Computed values

Calculations on the band of the bend of OH bonded to Ru and Si (one mode per cell) at the reacting site after the step O-Ru(C5H5)(CO)2* + H2O → O-Ru(OH)(CO)2* + CpH (earlier: RuCpEt(CO)2 binds at O-H and loses Et as C2H6) on low-cristobalite SiO<sub>2</sub>(101) (single-silanol coverage: 4.9 nm⁻²) (A<sub>cell</sub> = 1.6 nm²) with rev-vdW-DF2 (remark: not checked against measurements; the product may have lower forms) yield an infrared intensity (per cell, field normal to the surface) of 43 km/mol.